DFT results

| Formula | System | Functional | Remark | Shortest distance from the molecule's O to the surface's Al [Å] | Shortest distance from the molecule's H to the surface's O [Å] | Percentage elongation of the most stretched O-H bond of the adsorbate [%] | net Bader charge on the adsorbed molecule [e] |
|---|---|---|---|---|---|---|---|
| amorphous Al2O3 surface with an OH density of 7.2 nm⁻² | octylphosphonic acid adsorbed, A = 2.22 nm² per cell | r²SCAN+rVV10 | includes a surface proton's move; one patch of a glass that a learned potential made; the slab has a lower form | 1.85 | 1.37 | 13 | -0.12 |